{"formula": "N in-diffusion at the Al-terminated (110) surface of γ-TiAl", "case": "indices of the four-atom cell, the most weakly bound atom of an adsorbed layer of 4.4 N atoms/nm² (3 per cell), with the others left on the surface, from its most stable site up to 2.15 Å deep to that 2.15 to 5 Å deep", "xc": "rev-vdW-DF2 + harmonic transition-state theory", "remark": "not checked against measurements; the shallow and deep sites lie at nearly one depth", "log10 of the rate constant in s⁻¹ (200 °C)": -9.5, "log10 of the rate constant in s⁻¹ (300 °C)": -5.6, "log10 of the rate constant in s⁻¹ (400 °C)": -2.8}
{"formula": "inward diffusion of Cl at the Si-terminated IrSi(011) surface", "case": "axes b < a < c, 1.3 Cl atoms/nm², from its most stable site on the surface to that up to 2.15 Å deep", "xc": "BEEF-vdW + harmonic transition-state theory on rescaled rev-vdW-DF2 geometries and vibrations", "remark": "not checked against measurements; a whole plane shifted sideways, so it may depend on the slab's size; the saddle leads to a state with a displaced host atom", "log10 of the rate constant in s⁻¹ (200 °C)": -64.2, "log10 of the rate constant in s⁻¹ (300 °C)": -50.9, "log10 of the rate constant in s⁻¹ (400 °C)": -41.6}
{"formula": "B diffusing outward at the W(110) surface", "case": "B coverage 1.8 nm⁻², lowest-energy subsurface site (depth ≤ 2.15 Å) → lowest-energy adsorption site", "xc": "BEEF-vdW + harmonic transition-state theory on rescaled rev-vdW-DF2 geometries and vibrations", "remark": "not checked against measurements; a lower route may have been missed", "log10 of the rate constant in s⁻¹ (200 °C)": -2.0, "log10 of the rate constant in s⁻¹ (300 °C)": 0.7, "log10 of the rate constant in s⁻¹ (400 °C)": 2.6}
{"formula": "diffusion of subsurface F toward the Si-terminated PtSi(011) surface", "case": "b < a < c setting, F coverage 1.3 nm⁻², lowest-energy site ≤ 2.37 Å deep → lowest-energy surface site", "xc": "BEEF-vdW + harmonic transition-state theory on rescaled rev-vdW-DF2 geometries and vibrations", "remark": "not checked against measurements; the saddle leads to a state with a displaced host atom", "log10 of the rate constant in s⁻¹ (200 °C)": 0.1, "log10 of the rate constant in s⁻¹ (300 °C)": 2.3, "log10 of the rate constant in s⁻¹ (400 °C)": 3.8}
{"formula": "F diffusing outward at the Rh(110) surface", "case": "F coverage 1.6 nm⁻², lowest-energy subsurface site (depth ≤ 2.15 Å) → lowest-energy adsorption site", "xc": "rev-vdW-DF2 + harmonic transition-state theory", "remark": "not checked against measurements; a host atom moved far off its site; the saddle leads to a state with a displaced host atom", "log10 of the rate constant in s⁻¹ (200 °C)": 7.8, "log10 of the rate constant in s⁻¹ (300 °C)": 8.7, "log10 of the rate constant in s⁻¹ (400 °C)": 9.3}